DFT results

When the step from Si2H6* + Cl* to SiH3SiH2* + HCl* on the C49-TiSi2(021) slab terminated by silicon (axes chosen so that b > c > a) is calculated with optB88-vdW//rev-vdW-DF2 (remark: the same calculation in rev-vdW-DF2 missed its lab check; DFT didn't follow the whole path), the ETS − EIS, with the reactants adsorbed separately as the initial state is 0.99 eV.

We ran RPBE//rev-vdW-DF2 on the reaction C2H4* + O* → CH2CH* + OH* on Ir(211) and found that its ETS − EIS, with the reactants adsorbed separately as the initial state is 1.75 eV.

We ran r2SCAN+rVV10//rev-vdW-DF2 on the reaction H2O* + I* → HI* + OH* on the Ni/Si-terminated NiSi(111) surface (remark: the same calculation in rev-vdW-DF2 missed its lab check) and found that its ETS − EIS, with the reactants adsorbed separately as the initial state is 0.76 eV.

We ran rev-vdW-DF2 on CH3CH* + O* -> CH2CH* + OH* on Rh (111) (remark: this method missed its lab check) and found that its ETS − EIS, with the reactants adsorbed separately as the initial state is 1.36 eV.

When CH2C(O)CHC(CH)O* + O* -> CH2C(O)CHC(C)O* + OH* on Mo (321) is calculated with RPBE//rev-vdW-DF2, the ETS − EIS, with the reactants adsorbed separately as the initial state is 1.17 eV.

When the reaction Ta(CH3)* + H* → Ta* + CH4* on Al-terminated Al3Ta(110) is calculated with r2SCAN+rVV10//rev-vdW-DF2 (remark: the same calculation in rev-vdW-DF2 missed its lab check; the saddle is only one stage's, and another may be higher; a lower minimum lies just before the saddle; DFT didn't follow the whole path), the ETS − EIS, with the reactants adsorbed separately as the initial state is 0.35 eV.

When the reaction H2* + Cl* → HCl* + H* on Mo/Si-terminated tetragonal MoSi2(110) is calculated with rev-vdW-DF2 (remark: this method missed its lab check), the ETS − EIS, with the reactants adsorbed separately as the initial state is 1.33 eV.

When the surface reaction N(CH3)2(ads) + NH3(ads) → HN(CH3)2(ads) + NH2(ads) on Hf/N-terminated HfN(100) is calculated with rev-vdW-DF2 (remark: this method missed its lab check; the program warned about an electronic state; a lower minimum lies just before the saddle; the top lies below the separated reactants or products), the ETS − EIS, with the reactants adsorbed separately as the initial state is -0.12 eV.

When the reaction Ni(tmeda)Cl2* + SiCl3* → Ni(tmeda)Cl* + SiCl4* on Si-terminated NiSi2(111) (tmeda: tetramethylethylenediamine) is calculated with rev-vdW-DF2 (remark: this method missed its lab check; close to its periodic image, so may depend on the cell's size; the path may rise further; only an estimate, as no saddle converged), the ETS − EIS, with the reactants adsorbed separately as the initial state is 0.51 eV.

We ran optB88-vdW//rev-vdW-DF2 on CH3C(O)CHC(O)CH3(a) + O(a) → CH3C(O)CHC(CH2)O(a) + OH(a) on the Cu(111) slab (acac: acetylacetonate) (remark: the same calculation in rev-vdW-DF2 missed its lab check; a lower minimum lies just before the saddle) and found that its ETS − EIS, with the reactants adsorbed separately as the initial state is 0.51 eV.

When the reaction Me-amd* + O* → CH3NC(CH3)NCH2* + OH* on Ru(10-11) (Me-amd: N,N'-dimethylacetamidinate) is calculated with optB88-vdW//rev-vdW-DF2 (remark: the same calculation in rev-vdW-DF2 missed its lab check), the ETS − EIS, with the reactants adsorbed separately as the initial state is 1.57 eV.

When the reaction Ti(N(CH3)2)3(Cp)* + H* → Ti(N(CH3)2)3* + CpH* on N/Ti-terminated TiN(100) is calculated with optB88-vdW//rev-vdW-DF2 (remark: the same calculation in rev-vdW-DF2 missed its lab check; the path may rise further; a lower path, on which other bonds change too, may exist; only an estimate, as no saddle converged), the ETS − EIS, with the reactants adsorbed separately as the initial state is 1.88 eV.

We ran r2SCAN+rVV10//rev-vdW-DF2 on WCl5* + H* -> WCl4* + HCl* on W (110) (remark: the same calculation in rev-vdW-DF2 missed its lab check; the barrier may be far too high, as the path may not begin at the reactant's lowest pose; only an estimate, as no saddle converged) and found that its ETS − EIS, with the reactants adsorbed separately as the initial state is 2.44 eV.

When the reaction Mo(N(CH3)2)2* + H* → Mo(N(CH3)2)* + HN(CH3)2* on Si-terminated Mo5Si3(110) is calculated with rev-vdW-DF2 (remark: this method missed its lab check; the saddle is only one stage's, and another may be higher; DFT didn't follow the whole path), the ETS − EIS, with the reactants adsorbed separately as the initial state is 1.07 eV.

When the surface reaction Al(CH3)2Cl(ads) + CuCl(ads) → Al(CH3)2Cl2(ads) + Cu(ads) on Al-terminated θ-CuAl2(001) is calculated with rev-vdW-DF2 (remark: this method missed its lab check; further bonds break past the saddle), the ETS − EIS, with the reactants adsorbed separately as the initial state is 0.55 eV.

We ran rev-vdW-DF2 on the reaction TiCl2* + H* → TiCl* + HCl* on Al-terminated Al3Ti(110) (remark: this method missed its lab check) and found that its ETS − EIS, with the reactants adsorbed separately as the initial state is 2.00 eV.

We ran r2SCAN+rVV10//rev-vdW-DF2 on the reaction between adsorbed Rh(CH2CHCH2)3 and one hydrogen adatom giving surface-bound Rh(CH2CHCH2)2 and CH3CHCH2 on the Si-terminated (011) face of MnP-structured RhSi (axes chosen so that b < a < c) (remark: the same calculation in rev-vdW-DF2 missed its lab check; the saddle is only one stage's, and another may be higher; the barrier may be too low, as DFT didn't follow the whole path; DFT didn't follow the whole path) and found that its ETS − EIS, with the reactants adsorbed separately as the initial state is 1.14 eV.

When the reaction CH2CHCH2O* + O* → CHCHCH2O* + OH* on Co(0001) is calculated with RPBE//rev-vdW-DF2, the ETS − EIS, with the reactants adsorbed separately as the initial state is 1.23 eV.

We ran rev-vdW-DF2 on the surface reaction RuO(OH)_ads + H_ads → RuO_ads + H2O_ads on Ru/Si-terminated CsCl-structure RuSi(110) (remark: this method missed its lab check; the saddle is only one stage's, and another may be higher; the barrier may be too low, as DFT didn't follow the whole path; DFT didn't follow the whole path) and found that its ETS − EIS, with the reactants adsorbed separately as the initial state is 1.21 eV.

We ran optB88-vdW//rev-vdW-DF2 on the elementary step TiI4* + AlH3* → AlH3I* + TiI3* on the Al-terminated (110) surface of γ-TiAl (remark: the same calculation in rev-vdW-DF2 missed its lab check; an adsorbed state has a lower form, perhaps behind a barrier; only an estimate, as no saddle converged; further bonds break past the saddle) and found that its ETS − EIS, with the reactants adsorbed separately as the initial state is 0.00 eV.

When the reaction CH2CHC(O)CHCCHC* + O* → CHCHC(O)CHCCHC* + OH* on Ni(111) is calculated with rev-vdW-DF2 (remark: this method missed its lab check), the ETS − EIS, with the reactants adsorbed separately as the initial state is 1.51 eV.

When *NH3 + *Cl → *NH2 + *HCl over Si-terminated TiSi(210) (cell axes b < c < a) is calculated with optB88-vdW//rev-vdW-DF2 (remark: the same calculation in rev-vdW-DF2 missed its lab check; a lower minimum lies just before the saddle), the ETS − EIS, with the reactants adsorbed separately as the initial state is 1.76 eV.

We ran optB88-vdW//rev-vdW-DF2 on the reaction Ta((CH3)3CNH)(NH2)* + H* → Ta(NH2)* + (CH3)3CNH2* on N-terminated ε-TaN(10-11) (remark: the same calculation in rev-vdW-DF2 missed its lab check) and found that its ETS − EIS, with the reactants adsorbed separately as the initial state is 2.21 eV.

We ran rev-vdW-DF2 on the step in which adsorbed Al(CH3)3Cl and adsorbed RuCl3 react to give adsorbed Al(CH3)2Cl and adsorbed Ru(CH3)Cl3 on Al-terminated RuAl(100) (remark: this method missed its lab check; an adsorbate has partly split; a bond is so stretched that an adsorbate may be little more than its pieces; close to its periodic image, so may depend on the cell's size; the barrier may be far too high, as the path may not begin at the reactant's lowest pose; only an estimate, as no saddle converged) and found that its ETS − EIS, with the reactants adsorbed separately as the initial state is 1.14 eV.